When selenium on the oxygen site in cassiterite (SnO₂) (uncharged defect, selenium relaxed away from the ideal site) is calculated with GGA-PBEsol, the interatomic distance between Se and the closest of the tin atoms neighboring it or its unrelaxed position is 2.40 Å, the stretching constant k(Se–Sn) for the nearest Sn among atoms neighboring Se or its starting site is 13.9 eV/Å², the selenium–tin separation (2nd–3rd closest Sn atoms neighbouring Se or its initial position) is 2.45 Å, the Se–Sn stretching force constant for the 2nd to 3rd nearest Sn atoms among the neighbors of Se and of its initial site is 11.7 eV/Å², the interatomic distance between Se and the closest of the oxygen atoms neighboring it or its unrelaxed position is 2.93 Å and the stretching constant k(Se–O) for the nearest O among atoms neighboring Se or its starting site is 2.8 eV/Å².